Simulation summary

monoclinic CdZn3Hg2S5Se [Cm], under biaxial strain of +3.6% in the (001) plane
functional: Stillinger-Weber (force field)
energy relative to the unstrained cell: 21.76 meV/atom
mean in-plane stress, positive in tension: 4.131 GPa

rhombohedral Cd3GeI8 [R-3m], under biaxial strain of +1% in the (0001) plane
functional: LDA
energy relative to the unstrained cell: 1.057 meV/atom
mean in-plane stress, positive in tension: 0.507 GPa

tetragonal Pb5S2Se3 [I4/mmm], +3% equibiaxial strain in (001), other strain components zero
functional: mBEEF
energy relative to the unstrained cell: 18.30 meV/atom
mean in-plane stress, positive in tension: 3.292 GPa

YHOSe [P21/m], -1.5% biaxial strain in the (001) plane
functional: OFR2
energy relative to the unstrained cell: 3.490 meV/atom
mean in-plane stress, positive in tension: -2.147 GPa

HfSnO4 [Cmmm], -1.5% biaxial strain in the (100) plane
functional: BEEF-vdW
energy relative to the unstrained cell: 9.608 meV/atom
mean in-plane stress, positive in tension: -7.962 GPa

rhombohedral Mg2Zn3S3Te2 [R3m], ε_[1-100] = +2%, uniaxial
functional: PET-OMat-S (machine-learned potential)
energy relative to the unstrained cell: 1.866 meV/atom
uniaxial stress, positive in tension: 1.214 GPa

monoclinic InCl2Br [C2/m], shear strain of +4.5% between the [010] and [001] directions
functional: PET-OMat-S+D3(BJ) (machine-learned potential)
energy relative to the unstrained cell: 1.338 meV/atom
shear stress: 0.329 GPa

SrAlGaB2O7 [R3], -3% biaxial strain in the (0001) plane
functional: MACE-MPA-0 (machine-learned potential)
energy relative to the unstrained cell: 14.80 meV/atom
mean in-plane stress, positive in tension: -5.470 GPa

orthorhombic Pb3Ge5 [Amm2], under biaxial strain of +2.25% in the (010) plane
functional: PET-OMat-S (machine-learned potential)
remark: doubtful: it relaxed to a cell whose proportions differ from the given one's by over 8%
energy relative to the unstrained cell: 3.541 meV/atom
mean in-plane stress, positive in tension: 0.838 GPa

orthorhombic SrMgZn2F8 [Cmmm], under biaxial strain of +0.8% in the (001) plane
functional: r2SCAN
energy relative to the unstrained cell: 0.759 meV/atom
mean in-plane stress, positive in tension: 1.152 GPa

beta-MoSi2, shear strain of +3.6% between the [1-100] and [0001] directions
functional: PBEsol
energy relative to the unstrained cell: 7.953 meV/atom
shear stress: 5.321 GPa

Cd2Fe3Si [R-3m], +1.6% biaxial strain in the (0001) plane
functional: PBEsol
remark: doubtful
energy relative to the unstrained cell: 5.533 meV/atom